When the etch step (*Si)SiCl3 + HCl(g) → *SiH + SiCl4(g) (HCl breaking the last Si-Si back bond; once the site has reacted with 2 HCl) on Si(100)-(2×1) surface with every surface dimer terminated by one Cl per atom (simulation cell with a 1.18 nm² cross-section parallel to the surface) is calculated with transition-state theory on HSE06-D3(BJ)//r²SCAN+rVV10 (remark: r2SCAN+rVV10 missed its lab check on barriers; a higher saddle may lie on the way; a lower path may exist; includes the strain of a crowded layer; other bonds change too), the log10(rate/s⁻¹) per free site, from the gas at 1 Torr and 25 °C is -23.9, the log10(rate/s⁻¹) per free site, from the gas at 1 Torr and 250 °C is -12.4, the log10(rate/s⁻¹) per free site, from the gas at 1 Torr and 600 °C is -6.2, the log10 k (k in s⁻¹) at 25 °C, starting from the adsorbed state is -18.1 and the log10 k (k in s⁻¹) at 250 °C, starting from the adsorbed state is -5.7.
When the etch step (*NH)(*O)2SiF + CH3F(g) → (*O)2SiF2···*NH(CH3) (CH3F adding across the Si-N back bond; NH in place of one of the site's O neighbours) on α-cristobalite SiO2(101) with 4.9 ≡Si-OH per nm² (one OH per surface Si bearing it) (simulation cell with a 1.63 nm² cross-section parallel to the surface) is calculated with transition-state theory on HSE06-D3(BJ)//r²SCAN+rVV10 (remark: r2SCAN+rVV10 missed its lab check on barriers), the log10(rate/s⁻¹) per free site, from the gas at 1 Torr and 25 °C is -41.3, the log10(rate/s⁻¹) per free site, from the gas at 1 Torr and 250 °C is -22.9, the log10(rate/s⁻¹) per free site, from the gas at 1 Torr and 600 °C is -12.9, the log10 k (k in s⁻¹) at 25 °C, starting from the adsorbed state is -35.6, the log10 k (k in s⁻¹) at 250 °C, starting from the adsorbed state is -15.4 and the log10 k (k in s⁻¹) at 600 °C, starting from the adsorbed state is -4.6.
When the reaction SiH4(g) → SiH3* + H* (dissociative adsorption) at the two atoms of one dimer (bare Ge and bare Ge) on hydrogen-passivated (2×1) reconstruction of the silicon (001) surface, outside the reaction site (cell cross-section 2.36 nm² parallel to the surface) is calculated with transition-state theory on rev-vdW-DF2//r²SCAN+rVV10 (remark: r2SCAN+rVV10 missed its lab check on barriers), the log10(rate/s⁻¹) per free site from the gas at 1 Torr, 400 °C is 0.3, the log10(rate/s⁻¹) per free site from the gas at 1 Torr, 600 °C is 1.1, the log10(rate/s⁻¹) per free site from the gas at 1 Torr, 800 °C is 1.6, the log10(rate/s⁻¹) per free site from the gas at 1 Torr, 1000 °C is 1.9, the log10 k (s⁻¹) for barrier crossing from the adsorbed state, 400 °C is 7.7 and the log10 k (s⁻¹) for barrier crossing from the adsorbed state, 600 °C is 8.7.